First-principles data

With r2SCAN on HSE06 geometries, we obtain for a Cu atom occupying a Si lattice site in 4H-silicon carbide (4H polytype, Si(h) site, q = -2, S = 1/2, symmetry ~Cs) a total carbon spin population of 0.56 electrons, a total copper spin population of 0.39 electrons and a total silicon spin population of 0.05 electrons.